Simulation summary

Ba4N2FBr (space group R-3m, rhombohedral) by r2SCAN → lowest optical phonon at the zone centre (negative if imaginary) 26.93 cm⁻¹